| crystal | system | theory | result |
|---|---|---|---|
| AlH3(N(CH3)3) adsorbed on Al-terminated RuAl(100) precovered with 1.9 dmbd per nm² | 1.61 nm² cell, dmbd: 2,3-dimethylbutadiene | rev-vdW-DF2 | shortest bond from adsorbate Al to surface Al 2.60 Å; shortest bond from adsorbate Al to surface Ru 2.69 Å; shortest bond from adsorbate H to surface Al 1.75 Å; Al-N bond length within the adsorbate 2.10 Å; C-N bond length within the adsorbate 1.49 Å; longest Al-H bond length within the adsorbate 1.81 Å |
| Al(C$_2$H$_5$)F/Ni$_2$Al$_3$(10-11) (Al-terminated) | - | rev-vdW-DF2 | shortest bond from adsorbate Al to surface Al 2.69 Å; shortest bond from adsorbate F to surface Al 1.85 Å; Al-C bond length within the adsorbate 1.98 Å; C-H bond length within the adsorbate 1.10 Å; C-C bond length within the adsorbate 1.53 Å; Al-F bond length within the adsorbate 1.90 Å |